First-principles data

According to r2SCAN meta-GGA, hexagonal Ge2Ni4Zr3 (space group P-62m) has a principal component of the electric field gradient at the zirconium site of 1.96 ×10²¹ V/m², a zirconium electric field gradient (EFG) asymmetry parameter of 0.47, a Zr quadrupolar coupling constant C_Q (absolute value) of 8.32 MHz, a highest Zr NQR frequency of 2.40 MHz, a principal component of the electric field gradient at the germanium site of -5.07 ×10²¹ V/m² and a germanium electric field gradient (EFG) asymmetry parameter of 0.03.

At the r2SCAN+rVV10 level, orthorhombic ruthenium tetracarbonyl (space group Ibam) (remark: elastically unstable) shows a D_calc of 2.61 g/cc.